First-principles data

r²SCAN+rVV10 gives Si2Se (#63) (orbitals: Se Si) a Se p contribution to the monolayer conduction band minimum of 0.00 %, a relative Si-s weight at the conduction band edge of the isolated layer of 22 % and a Si p contribution to the monolayer conduction band minimum of 61 %.